crystal; symmetry; case; theory; remark; result
first transition state of In-P bond breaking in the wet etching of InP by aqueous OH⁻ (cluster model In(OH)₂(H₂O)-PH₂); -; "6 further explicit waters, etchant at 1 mol/L, hydrolysis; at this point: In-P breaks"; ωB97M-V/SMD//B3LYP-D4; -; "WBI(In–P_leaving) 0.21; IAO charge on the central In atom 1.48 e; IAO partial charge of the leaving phosphorus atom -0.58 e"
gaseous Co(CH3O)Cl; -; -; ωB97X-D3(BJ); -; magnitude of the dipole moment 2.95 D
(Li, Ta)-codoped w-AlN with Li on 4.17% and Ta on 4.17% of cation sites; -; zero external stress, single Al₄₄Li₂Ta₂N₄₈ SQS cell, concerted ferroelectric switching via layered hexagonal geometry; LDA; "the same calculation in r2SCAN+rVV10 missed its lab check; real films switch at far lower fields"; "intrinsic coercive field for forward switching, from the steepest slope of the energy path 19.3 MV/cm; intrinsic coercive field from the maximum slope of the switching path, backward 18.0 MV/cm"
oxidation of the Ge–H bond in the SiGe cluster model Ge(SiH₃)₂(OH)–H by H₂O₂ in aqueous solution; -; 3 more waters included explicitly, 1 mol dm⁻³ etchant, oxidation proceeds stepwise; ωB97M-V/SMD//B3LYP-D4; "this method missed its lab check; probably too high, as this functional overestimates saddles with a long O-O bond; ωB97M-V's barriers for Ge and SiGe are far above those from measured etch rates"; "Gibbs energy of activation at 25 °C taken as the largest increase from the reactants or any preceding minimum 151.7 kJ/mol; log10 k (Eyring, per bond, k in s⁻¹, 25 °C, 1 M etchant) -13.8; log10 k_Eyring (second order, per bond, k in L mol⁻¹ s⁻¹, dilute limit, 25 °C) -13.8"
Ag; Fm-3m; As on Ag's site at the coherent twin boundary on (111), relative to its site in the bulk; r2SCAN (VASP); not checked against measurements; "E_seg (hexagonal stacking, 0.0 Å from the fault midplane) -0.023 eV; segregation energy in a cubic-stacked layer 2.4 Å from the fault centre -0.014 eV; segregation energy in a cubic-stacked layer 4.8 Å from the fault centre -0.001 eV"
the reaction Ru(hfac)2(CO)2* → Ru(hfac)(CO)2* + hfac* on Ru(0001) precovered with 5.0 O per nm²; -; 1.59 nm² cell, hfac: hexafluoroacetylacetonate; r2SCAN+rVV10//rev-vdW-DF2; "the same calculation in rev-vdW-DF2 missed its lab check on clean surfaces' barriers; the barrier may be too high, as the path starts above the reactants' lowest state; DFT didn't follow the whole path"; forward activation barrier from the adsorbed reactant 1.23 eV
amorphous Ga-Zn oxide (Ga:Zn = 5:1); -; "Ga atom (bonded to 5 O; 3.80 Å from the defect) at interstitial H (charge -1; as H on metal; nearest metals Ga at 1.7 Å, Ga at 1.8 Å, Ga at 2.8 Å, Ga at 3.0 Å and Ga at 3.6 Å)"; LAK on r2SCAN geometries; "such values missed their lab check; a learned potential made the glass; usually not the lowest form at this charge; includes a lasting rearrangement of the glass"; C_Q(⁷¹Ga) 17.9 MHz
wurtzite GaN; P63mc; Li on Ga's site next to Sc on Ga's site, net spin 2 μB at charge 0 and 1 μB at charge -1; HISS; "the spin is unsure; such values missed their lab check"; "E(q = 0, Req of q = -1) − E(q = 0, Req of q = 0) 0.76 eV; Huang–Rhys factor S for relaxation in charge state 0 from the geometry of charge state -1 18; effective vibrational energy ħΩ of the charge 0 state along the 0/-1 configuration coordinate 38 meV; E(q = -1, Req of q = 0) − E(q = -1, Req of q = -1) 0.88 eV; Huang–Rhys factor S for relaxation in charge state -1 from the geometry of charge state 0 18; effective vibrational energy ħΩ of the charge -1 state along the 0/-1 configuration coordinate 44 meV"
the reaction MoO2Br2* + Al* → MoO2Br* + AlBr* on Mo(321) precovered with 5.4 Al per nm²; -; 1.11 nm² cell; optB88-vdW//rev-vdW-DF2; the same calculation in rev-vdW-DF2 missed its lab check on clean surfaces' barriers; transition-state energy relative to that on the clean surface, both referenced to the gas phase 1.10 eV
a-InGaZnO (In:Ga:Zn = 2:1:2); -; "In atom (bonded to 6 O; 3.95 Å from the defect) at an O vacancy holding one H (charge +1; as H on metal; the missing O was bonded to 1 In and 3 Zn; nearest metals Zn at 1.9 Å, Zn at 2.3 Å, Zn at 2.5 Å, In at 2.8 Å and Zn at 3.8 Å)"; r2SCAN; "not checked against measurements; a learned potential made the glass; without the cell's charged background, about 0.2 eV higher per unit of positive charge; with the core hole its sign may differ"; "initial-state chemical shift of the In 1s binding energy from its mean in the defect-free film -0.62 eV; initial-state In 1s core-level binding energy shift relative to the same atom in the defect-free structure -0.07 eV"
amorphous In-Ga oxide (In:Ga = 1:5); -; "Ga atom (bonded to 5 O; 3.42 Å from the defect) at an O vacancy holding one H (charge -1; as H on metal; the missing O was bonded to 3 Ga; nearest metals Ga at 1.7 Å, Ga at 1.8 Å, Ga at 2.2 Å, In at 3.2 Å and Ga at 3.4 Å)"; LAK on r2SCAN geometries; "such values missed their lab check; a learned potential made the glass; metals trap two of the electrons, and in HSE06 such forms are almost never as stable as charge +1"; C_Q(⁷¹Ga) -18.6 MHz
OH adsorbed on bare GaP(110); -; coverage 0.80 per nm², intact; r2SCAN+rVV10; this method missed its lab check; adsorbate binding energy Eb (more negative = stronger binding) -2.54 eV
amorphous InGaZnO₄ surface model (OH coverage = 6.9 nm⁻²); -; band of the O-H stretch of hydrogen-bonded OH bonded to In and Zr (one mode per cell) at the reacting site after the step O-ZrCl3* + H2O → O-ZrCl2(OH)* + HCl (earlier: ZrCl4 binds at O-H and loses Cl as HCl), in-plane cell area of 1.2 nm²; PBEsol; "one small patch, and a learned potential made the glass; other bonds also changed, which the equation doesn't show; the product may have lower forms"; d_avg of the bonds involved in the stretching mode 1.031 angstrom
reactant complex (RC) of the oxidative addition MoI₄(g) + H₂O(g) → MoH(OH)I₄(g); -; 2S+1 = 3; ωB97M-V//ωB97X-D3(BJ); not checked against measurements; ΔH_298 with respect to the isolated reactants -52.1 kJ/mol
non-crystalline In-Zn oxide of metal composition In:Zn = 1:2; -; "In atom (bonded to 6 O; 3.81 Å from the defect) at interstitial H (charge -1; as H on metal; nearest metals Zn at 1.6 Å, In at 1.8 Å, Zn at 2.4 Å, Zn at 2.9 Å and Zn at 3.1 Å)"; r2SCAN; "not checked against measurements; a learned potential made the glass; usually not the lowest form at this charge; without the cell's charged background, about 0.2 eV higher per unit of positive charge; with the core hole its sign may differ"; "initial-state chemical shift of the In 1s binding energy from its mean in the defect-free film -0.30 eV; initial-state In 1s core-level binding energy shift relative to the same atom in the defect-free structure -0.07 eV"
elementary step CH₃C* → CH₂C* + H* at the Hf/N-terminated (100) surface of HfN; -; -; harmonic transition-state theory on rev-vdW-DF2; this method missed its lab check on barriers; "log10 of the forward rate constant in s⁻¹ at 200 °C 6.5; log10 of the forward rate constant in s⁻¹ at 300 °C 7.6; log10 of the forward rate constant in s⁻¹ at 400 °C 8.3; log10 of the site-normalized backward rate constant in s⁻¹ at unit coverages, 300 °C 5.3"